- amorphous In-Zn mixed oxide with a molar In-to-Zn ratio of 2:1, In atom (with a share of the trapped electrons; neighbours O at 2.15, 2.17, 2.35 and 2.47 Å; nearest metal Zn at 2.82 Å; 6.72 Å from the defect) at interstitial H (charge -1; as a hydroxyl; nearest metals Zn at 2.5 Å, In at 2.5 Å, Zn at 2.5 Å, In at 2.9 Å and Zn at 3.1 Å): r²SCAN (remark: not checked against measurements; a learned potential made the glass; it may ionize in a larger cell; metals trap two of the electrons, and in HSE06 such forms are almost never as stable as charge +1; without the cell's charged background, about 0.2 eV higher per unit of positive charge; with the core hole its sign may differ) initial-state chemical shift of the In 1s binding energy from its mean in the defect-free film 0.17 eV, initial-state chemical shift of the In 1s XPS binding energy from the same atom's defect-free value -0.04 eV
- a-In–Ga–Zn–O with cation ratio In:Ga:Zn = 3:2:1, In atom (bonded to 5 O; to 4 O without the defect; 3.82 Å from the defect) at interstitial H (charge -1; as H on metal; nearest metals Ga at 1.7 Å, Ga at 1.9 Å, Ga at 2.8 Å, Ga at 2.9 Å and In at 3.3 Å): r²SCAN (remark: not checked against measurements; a learned potential made the glass; usually not the lowest form at this charge; without the cell's charged background, about 0.2 eV higher per unit of positive charge; with the core hole its sign may differ) initial-state chemical shift of the In 1s binding energy from its mean in the defect-free film 0.11 eV, initial-state chemical shift of the In 1s XPS binding energy from the same atom's defect-free value -0.13 eV
- amorphous In2O3, In atom (bonded to 6 O; 3.08 Å from the defect) at an O vacancy holding two H (charge 0; as two H on metals; the missing O was bonded to 4 In; nearest metals In at 2.0 Å, In at 2.2 Å, In at 2.3 Å, In at 2.4 Å and In at 3.3 Å): r²SCAN (remark: not checked against measurements; a learned potential made the glass; with the core hole its sign may differ) initial-state chemical shift of the In 1s binding energy from its mean in the defect-free film -0.16 eV, initial-state chemical shift of the In 1s XPS binding energy from the same atom's defect-free value 0.04 eV
- amorphous In-Zn mixed oxide with a molar In-to-Zn ratio of 1:1, In atom (bonded to 5 O; 3.97 Å from the defect) at interstitial H (charge -1; as H on metal; nearest metals Zn at 1.7 Å, Zn at 1.8 Å, Zn at 2.8 Å, Zn at 3.1 Å and In at 3.5 Å): r²SCAN (remark: not checked against measurements; a learned potential made the glass; usually not the lowest form at this charge; without the cell's charged background, about 0.2 eV higher per unit of positive charge; with the core hole its sign may differ) initial-state chemical shift of the In 1s binding energy from its mean in the defect-free film -0.06 eV, initial-state chemical shift of the In 1s XPS binding energy from the same atom's defect-free value 0.07 eV
- amorphous In-Zn mixed oxide with a molar In-to-Zn ratio of 5:1, In atom (bonded to 4 O; 3.56 Å from the defect) at an O vacancy holding two H (charge +2; as one H on metal and a hydroxyl; the missing O was bonded to 2 In and 1 Zn; nearest metals Zn at 1.8 Å, In at 2.2 Å, In at 2.5 Å, In at 3.4 Å and In at 3.4 Å): r²SCAN (remark: not checked against measurements; a learned potential made the glass; without the cell's charged background, about 0.2 eV higher per unit of positive charge; with the core hole its sign may differ) initial-state chemical shift of the In 1s binding energy from its mean in the defect-free film 0.38 eV, initial-state chemical shift of the In 1s XPS binding energy from the same atom's defect-free value 0.04 eV
- a-In–Ga–Zn–O with cation ratio In:Ga:Zn = 2:3:1, In atom (bonded to 6 O; 3.78 Å from the defect) at an O vacancy with one H 2.9 Å away (charge -1; as H on metal; the missing O was bonded to 1 In and 2 Ga; the metals nearest to the vacant site are Ga at 1.4 Å, Ga at 1.6 Å, In at 2.2 Å, Ga at 2.8 Å and Ga at 3.5 Å): r²SCAN (remark: not checked against measurements; a learned potential made the glass; metals trap two of the electrons, and in HSE06 such forms are almost never as stable as charge +1; without the cell's charged background, about 0.2 eV higher per unit of positive charge; with the core hole its sign may differ) initial-state chemical shift of the In 1s binding energy from its mean in the defect-free film -0.47 eV, initial-state chemical shift of the In 1s XPS binding energy from the same atom's defect-free value -0.13 eV
- amorphous In-Zn mixed oxide with a molar In-to-Zn ratio of 1:2, In atom (bonded to 6 O; 2.99 Å from the defect) at interstitial H (charge +1; as a hydroxyl; nearest metals Zn at 2.3 Å, In at 2.7 Å, Zn at 2.8 Å, In at 2.9 Å and Zn at 3.0 Å): r²SCAN (remark: not checked against measurements; a learned potential made the glass; includes a lasting rearrangement of the glass; without the cell's charged background, about 0.2 eV higher per unit of positive charge; with the core hole its sign may differ) initial-state chemical shift of the In 1s binding energy from its mean in the defect-free film 0.15 eV, initial-state chemical shift of the In 1s XPS binding energy from the same atom's defect-free value -0.01 eV
- a-In–Ga–Zn–O with cation ratio In:Ga:Zn = 2:1:3, In atom (bonded to 5 O; to 6 O without the defect; 2.44 Å from the defect) at an O vacancy holding one H (charge +1; as H on metal; the missing O was bonded to 4 In; nearest metals In at 2.1 Å, In at 2.2 Å, In at 2.4 Å, In at 2.7 Å and Zn at 3.0 Å): r²SCAN (remark: not checked against measurements; a learned potential made the glass; without the cell's charged background, about 0.2 eV higher per unit of positive charge; with the core hole its sign may differ) initial-state chemical shift of the In 1s binding energy from its mean in the defect-free film 0.58 eV, initial-state chemical shift of the In 1s XPS binding energy from the same atom's defect-free value 0.49 eV
- a-In–Ga–Zn–O with cation ratio In:Ga:Zn = 5:1:3, In atom (neighbours O at 2.14, 2.21, 2.21, 2.22, 2.22 and 2.46 Å; nearest metal Zn at 3.05 Å), defect-free, quenched sample 5: r²SCAN (remark: not checked against measurements; a learned potential made the glass) initial-state chemical shift of the In 1s binding energy from its mean in the defect-free film 0.19 eV
- amorphous InGaZnO4 of low density (4.75 g/cm³), In atom (with a share of the trapped electrons; neighbours O at 2.13, 2.14, 2.14, 2.19 and 2.38 Å; nearest metal Zn at 2.88 Å; 2.39 Å from the defect) at an O vacancy holding one H (charge -1; as H on metal; the missing O was bonded to 2 In, 1 Ga and 1 Zn; nearest metals In at 1.7 Å, Ga at 2.0 Å, In at 2.4 Å, Zn at 2.7 Å and Zn at 3.4 Å): r²SCAN (remark: not checked against measurements; a learned potential made the glass; it may ionize in a larger cell; metals trap two of the electrons, and in HSE06 such forms are almost never as stable as charge +1; without the cell's charged background, about 0.2 eV higher per unit of positive charge; with the core hole its sign may differ) initial-state chemical shift of the In 1s binding energy from its mean in the defect-free film -0.07 eV, initial-state chemical shift of the In 1s XPS binding energy from the same atom's defect-free value 0.16 eV
- a-In–Ga–Zn–O with cation ratio In:Ga:Zn = 5:1:6, In atom (bonded to 5 O; 2.68 Å from the defect) at two interstitial H from a split H2 (charge 0; as one H on metal and a hydroxyl; the metals nearest to either H are Zn at 1.7 Å, Zn at 1.8 Å, In at 2.7 Å, Zn at 2.7 Å and Zn at 2.7 Å): r²SCAN (remark: not checked against measurements; a learned potential made the glass; with the core hole its sign may differ) initial-state chemical shift of the In 1s binding energy from its mean in the defect-free film 0.49 eV, initial-state chemical shift of the In 1s XPS binding energy from the same atom's defect-free value 0.32 eV
- amorphous In-Ga oxide (In:Ga = 2:1), In atom (bonded to 5 O; to 6 O without the defect; 2.77 Å from the defect) at interstitial H (charge +1; as a hydroxyl; nearest metals In at 2.3 Å, In at 2.5 Å, In at 2.8 Å, In at 2.8 Å and In at 2.8 Å): r²SCAN (remark: not checked against measurements; a learned potential made the glass; without the cell's charged background, about 0.2 eV higher per unit of positive charge; with the core hole its sign may differ) initial-state chemical shift of the In 1s binding energy from its mean in the defect-free film 0.49 eV, initial-state chemical shift of the In 1s XPS binding energy from the same atom's defect-free value -0.13 eV